Calculated properties

Compound & Symmetry & Case & Theory & Remark & Result & expt. \\
\hline
AlGaP2 & P-4m2, no. 115 & +2% biaxial (001) strain at constant perpendicular cell length & GGA-PBE & - & lowest q = 0 optical phonon frequency ν_opt (minus sign if imaginary) 127.0 1/cm; mean clamped-ion dielectric constant 9.579; directionally averaged long-wavelength refractive index 3.095 & - \\
InMo3S3 & P63/m, no. 176 & - & DFT-LDA & without LO-TO splitting & highest optical phonon frequency at Γ 370 1/cm & - \\
SiO2 (silicon(IV) oxide) & P6222, no. 180 & - & MS2 & - & effective mass of electrons 0.52 mₑ & SiO2 (amorphous): electron mass 0.5 m_e (film, tunnelling effective mass, thermally grown thin oxide, Fowler-Nordheim tunnelling) \\
TiPdSi2 & P21/m & +2.4% biaxial strain in the (100) plane, other dimensions held & PBEsol+SOC & - & DOS near EF (about ±0.2 eV) 0.344 states/eV per atom & - \\
AlIn3P2As2 & Cm, no. 8 & - & GGA-PBE & - & average Al-site bond length (4 nearest neighbors) 2.454 Å & - \\
Ge4Se3Te & Pm, no. 6 & (001) biaxial strain, ε = -1% & r2SCAN+rVV10 & - & lattice constant a 4.540 Å; lattice parameter b 3.851 Å; density 5.553 g/cm^3; nearest-neighbor distance averaged over all atoms 2.571 Å; d_min(Ge–first shell) 2.537 Å & - \\
BiZnBaF & P4/nmm, no. 129 & - & PET-MAD-S 1.6+D3(BJ) (machine-learned potential) & doubtful: the cell is unstable against strain in DFT & VRH shear modulus G 20.83 GPa; E_VRH 53.20 GPa; C11 96.41 GPa; C12 14.65 GPa; C13 29.65 GPa; C33 40.46 GPa & - \\
BiSc3O6 & R-3, no. 148 & R3 site ordering, fraction of unlike pairs = 12% & MACE-MPA-0 (machine-learned potential) & - & heat of formation -3.05 eV atom⁻¹ & - \\
Rh3CaSrO8 & R3m, no. 160 & - & revPBE & - & net magnetization 0.06 μB per atom & - \\
ZnHgCdSe3 & P3m1, no. 156 & - & GGA-PBE & - & mean atomic volume 28.0 Å^3/atom & - \\
EuGe2Si4C8 & Imm2, no. 44 & - & PBE+U & - & mean atomic volume 13.0 Å^3/atom & - \\
AgZn2InSe4 & Cm & - & r2SCAN meta-GGA & - & heat of formation -0.65 eV atom⁻¹ & - \\